At the r²SCAN level, Al on Si's site in NiSi (Pnma) (MnP type structure, 96-site supercell) (remark: not checked against measurements) shows a site preference energy (by which it's more stable than Al on Ni's site, in the Si-rich limit) of 1.49 eV and a site preference energy (by which it's more stable than interstitial Al, in the Si-rich limit) of 3.09 eV.
According to PBEsol, the band of the O-H stretch of weakly hydrogen-bonded OH bonded to two Al (one mode per cell) at the reacting site after the step O-H* + HfI4 → O-HfI3* + HI on hydroxylated α-Al₂O₃(0001) surface with 15.3 bridging OH groups per nm² (simulation cell of 1.4 nm²) (remark: such values missed their lab check in r2SCAN+rVV10; the product may have lower forms) has a harmonic wavenumber of 3610 cm-1.
At the ωB97M-V//ωB97X-D3(BJ) level, the gas-phase dissociative ionization e⁻ + SiCl2(OtBu) → SiCl(OtBu) + Cl⁺ + 2 e⁻ (remark: not checked against measurements) shows an Eth (thermochemical, 0 K) of 15.60 eV.
At the r2SCAN with HSE06 band edges level, Rh on C's site in 3C-SiC (F-43m) (with the pure elements as reservoirs) (remark: not converged with the cell's size; not checked against measurements) shows a formation energy for EF in the middle of the band gap of 3.02 eV and a favoured charge state with the Fermi energy at the middle of the band gap of 1 e.
According to rev-vdW-DF2, the transition state for diffusion of N into the Ir(100) surface (1.7 N atoms/nm², between its most stable site on the surface and that up to 2.15 Å deep) (remark: the real surface reconstructs, unlike this one) has a maximum relaxation distance of any host atom of 0.81 angstrom and a host deformation energy of 2.78 eV.
At the r2SCAN+rVV10 with spin–orbit coupling level, free-standing monolayer h-BN (remark: such values missed their lab check) shows a valence-band-maximum energy with respect to the vacuum level of -6.04 eV.
According to r²SCAN, an O atom (bonded to 2 In and 2 Ga; 3.11 Å from the defect) at an O vacancy holding two H (charge 0; as two H on metals; the missing O was bonded to 1 In and 3 Ga; nearest metals Ga at 2.1 Å, Ga at 2.1 Å, In at 2.3 Å, Ga at 2.8 Å and In at 3.5 Å) in amorphous In-Ga oxide (In:Ga = 1:5) (remark: such values missed their lab check; a learned potential made the glass) has an oxygen-17 quadrupolar coupling C_Q of 4.02 MHz and a quadrupolar asymmetry of 0.52.
According to r2SCAN+rVV10, initially clean Ge(100)-p(2×2) with buckled dimers after adsorption of 6.3 HF molecules per nm² (cell area 1.28 nm²) (remark: a rebuilt layer, which a real surface needn't reach; from a provisional projection) has an average ICOHP of the H-Ge bonds for added H coordinated to 1 Ge of -6.15 eV and an average covalent bond order ICOBI between H and Ge for newly added H bonded to 1 Ge of 0.93.
According to r²SCAN, AuTl2 (I4/mcm) (r2SCAN structure) has a (ρ₀λ)_a, constant mean free path of 15.8 ×10⁻¹⁶ Ω m², a (ρ₀λ)_c, constant mean free path of 20.8 ×10⁻¹⁶ Ω m² and a resistivity-mean free path product ρλ in the constant-λ approximation (from the orientationally averaged conductivity) of 17.2 ×10⁻¹⁶ Ω m².
According to RPBE-D3//r2SCAN+rVV10, phenol adsorbed on β-Si3N4(0001) with 6.0 NH2 and 6.0 NH per nm² (adsorbed without dissociation, 0.67/nm²) (remark: not checked against measurements) has an energy of adsorption, negative when adsorption is favorable of -0.77 eV.
According to PBEsol on r2SCAN+rVV10 geometries, an unsupported w-ZnO(11-20) film (P6_3mc, 10 cation layers) (adsorbate density 1 H₂O/29 Å² on each face) (remark: not checked against measurements) has an energy with respect to bulk wurtzite (P63mc) and gas-phase H₂O at 0 K of 59.5 meV per cation.
According to transition-state theory on r2SCAN+rVV10, a single iridium atom on the (211) face of molybdenum (remark: this method missed its lab check on barriers; the program warned about an electronic state; the slab's magnetism may be an artefact; the prefactor is assumed, and may be tenfold off) has a per-path rate constant for adatom exchange with a surface atom at 25 °C of 4.8e-12 s⁻¹, a per-path rate constant for adatom exchange with a surface atom at 100 °C of 2.6e-07 s⁻¹, a per-path rate constant for adatom exchange with a surface atom at 250 °C of 0.065 s⁻¹ and a per-path rate constant for adatom exchange with a surface atom at 400 °C of 64 s⁻¹.
At the r²SCAN level, the Ti-H pair (Ti on Al's site and interstitial H) in Al (Fm-3m) (108-site supercell, 1.79 Å apart, sharing 4 host neighbours, H beside 5 Al) shows a minimum H-Al distance of 2.03 angstrom.
According to r2SCAN+rVV10, MeOH adsorbed on hydroxylated β-Ga2O3(010), with 5.8 terminal OH and 5.8 bridging OH per nm² (adsorbed without dissociation, 0.73/nm²) has a slab deformation energy of 0.37 eV, an adsorbate strain energy (distortion/interaction analysis) of 0.02 eV, a ΔE_int of the deformed adsorbate and slab of -1.49 eV, an Ec^nl contribution to E_ads of -0.25 eV, a change in vibrational zero-point energy (ZPE) due to adsorption of 0.08 eV and a top harmonic vibrational wavenumber of the adsorbate of 3530 cm-1.
According to PBE0-D3(BJ)//ωB97X-D3(BJ), the gas-phase dissociation SnMe3Br → SnMe2Br + CH3 (remark: not checked against measurements) has a bond dissociation energy at 0 K of 2.83 eV.
According to r2SCAN+rVV10, the reaction Ge2H6(g) → GeH3* + GeH3* (dissociative adsorption; GeH3 goes to the Ga atom and GeH3 to the Si atom) at the two atoms of one dimer (bare Si and bare Ga) on otherwise H-saturated Si(001)(2×1) (surface supercell of 2.36 nm²) (remark: this method missed its lab check on barriers) has an activation energy with respect to the adsorbed reactant of 0.69 eV, a saddle-point energy relative to the separated reactants of 0.13 eV, a reverse barrier of 1.21 eV and an Ea,overall (largest energy increase from any state to a later one) of 0.69 eV.
According to HSE06, a defect pair of a nitrogen-on-oxygen substitution and an aluminum-on-hafnium substitution in monoclinic hafnium oxide (P2₁/c, No. 14) (energetically preferred configuration in each charge state) (remark: not checked against measurements) has a relaxation volume (charge state +2, electron reservoir at the VBM) of -1.0 Å3, an Ω_rel for q = +2 with EF at the conduction-band minimum of -0.9 Å3, a slope of defect formation energy vs. (001) biaxial tensile strain, charge state +2, Fermi level at VBM of -67 meV/% and a formation energy strain slope, uniaxial tension ∥ [100], q = +2, EF − E_VBM = 0 of -33 meV/%.
At the rev-vdW-DF2//r2SCAN+rVV10 level, trisilylamine adsorbed on Si0.5Ge0.5(100), with OH on each dimer's Si and H on its Ge, on alternate sides of the row (coverage 0.82 per nm², intact) (remark: not checked against measurements; one random arrangement of the alloy) shows an energy of adsorption, negative when adsorption is favorable of -0.57 eV.
At the r2SCAN ΔSCF level, a Ga atom (with a share of the trapped electrons; neighbours O at 1.84, 1.93 and 1.99 Å; nearest metal Ga at 2.61 Å; 1.45 Å from the defect) at an O vacancy (charge 0; the missing O was bonded to 3 Ga; nearest metals Ga at 1.4 Å, Ga at 1.6 Å, Ga at 2.3 Å, Ga at 3.4 Å and Zn at 3.4 Å) in Ga-Zn-O in the amorphous phase (Ga:Zn at. ratio 2:1) (remark: not checked against measurements; a learned potential made the glass) shows a gallium 2p core-level binding energy minus its mean value in the film without defects of -0.34 eV.
At the transition-state theory on ωB97M-V//PBE0-D3(BJ) level, the gas-phase reaction SnI4 + HF → SnFI3 + HI (remark: not checked against measurements; the barrier from the reactants' complex may be much higher) shows a log10(k′/s⁻¹), with k′ the pseudo-first-order rate constant at 100 Pa co-reactant and 200 °C of -6.3, a log10(k′/s⁻¹), with k′ the pseudo-first-order rate constant at 100 Pa co-reactant and 300 °C of -4.6 and a log10(k′/s⁻¹), with k′ the pseudo-first-order rate constant at 100 Pa co-reactant and 400 °C of -3.4.
According to transition-state theory on rev-vdW-DF2//r2SCAN+rVV10, the reaction [C6H6N]* + Ru(dmbd)(CO)3 → [C6H6N]Ru(dmbd)(CO)2* + CO (Ru(dmbd)(CO)3 = tricarbonyl(2,3-dimethylbutadiene)ruthenium) at a full inhibitor layer of aniline (bound by aniline → C6H6N* + ½ H2; 1.9 per nm²) on bare Ru(0001) surface (1.57 nm² periodic slab, gas held at 10 Pa) (remark: not checked against measurements; from a constrained structure, not a true saddle; with estimated vibrations) has a log10 of the first-order rate constant for reaction of the adsorbed species, in s⁻¹, at 250 °C of 6.3.
At the HSE06 on r2SCAN geometries level, a Ga atom (neighbours O at 1.81, 1.82, 1.87 and 1.89 Å; nearest metal Ga at 3.02 Å; 5.18 Å from the defect) at an O vacancy holding one H (charge 0; as H on metal; the missing O was bonded to 3 Ga; nearest metals Ga at 1.8 Å, Ga at 1.9 Å, Ga at 2.8 Å, Ga at 2.9 Å and Zn at 3.4 Å) in Ga-Zn-O in the amorphous phase (Ga:Zn at. ratio 5:1) (remark: a learned potential made the glass; the structure isn't a minimum in HSE06; this form is never the stable one in HSE06) shows a s-orbital spin population in the atom's PAW sphere of 0.002 electrons, a p component of the local spin magnetization in the PAW sphere of 0.003 electrons and a local d spin magnetization in the PAW sphere of 0.001 electrons.
At the HSE06 level, a nitrogen-on-oxygen substitution in rutile tin dioxide (charge 0, spin 1/2, about C2v symmetry, nucleus: Sn with 5 O at 2.03 to 2.07 Å and 1 N at 2.10 Å, 2.1 Å from the atom with the most spin) (remark: the isotropic part lacks core polarization) shows a tin-119 hyperfine tensor eigenvalue with the smallest absolute value of 301 MHz, a principal ¹¹⁹Sn hyperfine coupling constant of intermediate magnitude of 306 MHz and a principal ¹¹⁹Sn hyperfine coupling constant of largest magnitude of 332 MHz.
At the HSE06 on r2SCAN geometries level, an O atom (bonded to 2 In and 1 Zn; to 2 In and 2 Zn without the defect; 3.88 Å from the defect) at interstitial H (charge -1; as a hydroxyl; nearest metals Ga at 2.4 Å, Zn at 2.5 Å, Zn at 2.5 Å, In at 2.5 Å and Zn at 2.6 Å) in a-InGaZnO (In:Ga:Zn = 2:1:3) (remark: such values missed their lab check; a learned potential made the glass; it may ionize in a larger cell; metals trap two of the electrons, and in HSE06 such forms are almost never as stable as charge +1; includes a lasting rearrangement of the glass; the sign means little, as η is near 1) shows an oxygen-17 quadrupolar coupling C_Q of -3.60 MHz.
At the r2SCAN+rVV10 level, zinc- and titanium-codoped wurtzite AlN, with 16.7% and 16.7% of cation sites occupied, respectively ((0001) film, εxx = εyy = -2%, single SQS cell (Al₃₂Zn₈Ti₈N₄₈)) shows an ECN of N of 3.9 and a mean bond length around N of 1.895 angstrom.
According to transition-state theory on ωB97M-V//r2SCAN+rVV10, tetrakis(ethylmethylamido)hafnium adsorbed on a full inhibitor layer of trimethoxy(propyl)silane (bound by Si(nPr)(OMe)3 + H* → SiC5H13O2* + CH4O; 2.8 per nm²), less one molecule per cell, on amorphous SiO2 with 4.1 OH per nm² (1.45 nm² cell) (remark: not checked against measurements; crowded by its periodic images; one patch of a glass that a learned potential made; the slab has a lower form; with estimated vibrations) has an Arrhenius activation energy of molecular desorption at 250 °C of 1.24 eV, a decadic logarithm of the molecular desorption rate constant in s⁻¹ at 150 °C of 5.7, a decadic logarithm of the molecular desorption rate constant in s⁻¹ at 250 °C of 8.5 and a decadic logarithm of the molecular desorption rate constant in s⁻¹ at 350 °C of 10.4.
At the optB86b-vdW on r2SCAN geometries level, Ti migration by the vacancy mechanism in HfN (Fm-3m) (on Hf's site, paired with a vacancy of Hf) (remark: not checked against measurements; activation energies built on it missed their lab check) shows a migration barrier in all three dimensions of 4.22 eV and a highest saddle-point energy for solute jumps, relative to the most stable solute–vacancy pair of 3.73 eV.
At the LAK ΔSCF on r2SCAN geometries level, the O atom (of those within 4 Å) whose 1s level changes most at an O vacancy (charge +2) in In-Ga-O in the amorphous phase (In:Ga at. ratio 1:2) (remark: not checked against measurements; a learned potential made the glass; some sites include a lasting rearrangement of the glass) shows a 1σ spread of the O 1s core-level binding-energy shift over 8 sites of 0.53 eV.
At the HSE06 ΔSCF level, a Si atom (bonded to 3 O at 1.70 to 1.75 Å and 1 Hf at 2.90 Å; 1.4 Å from the defect's centre; 0.6 Å into the amorphous SiO2 from the interface) at an O vacancy (charge -1; spin moment 1 μB; 0.2 Å into the monoclinic HfO2 from the interface) in a stack of m-HfO₂(001)/a-SiO₂ heterostructure (remark: atoms' shifts narrowly missed their lab check; one small model of the interface; the mean of any spin-split line; the frozen core made Si's shifts 12% too large in test molecules) shows a Si 2p core-level shift relative to the same atom in the defect-free structure of -2.07 eV.
According to r2SCAN-D4//ωB97X-D3(BJ), the gas-phase dissociative ionization e⁻ + PH2Ph → PH2⁺ + Ph + 2 e⁻ (remark: not checked against measurements) has an Eth (thermochemical, 0 K) of 13.36 eV.
At the r2SCAN+rVV10 level, the reaction Si-OH + H2O → Si-OH + H2O of one molecule with one Si-OH bond in amorphous Si₃₆O₇₅H₆ cell representing SiO₂ with one OH per six silicon atoms (at one 1.62 Å bond picked for a low transition state, with the attacked Si bonded to 4 O, and the leaving O to 1 H and 1 Si at an angle of 114° to the bond, in the product) (remark: the glass is a bond-switching model) shows a r(Si_attacked–O_molecule) of 1.64 angstrom.
According to LAK on r2SCAN geometries, an In atom (bonded to 4 O and 1 H; to 6 O without the defect; 1.90 Å from the defect) at interstitial H (charge -1; as H on metal; nearest metals Zn at 1.6 Å, In at 1.9 Å, In at 2.9 Å, Zn at 3.1 Å and In at 3.5 Å) in In-Zn-O in the amorphous phase (In:Zn at. ratio 5:1) (remark: such values missed their lab check, which had only other elements; a learned potential made the glass; usually not the lowest form at this charge) has a QCC C_Q for In-115 of 350 MHz.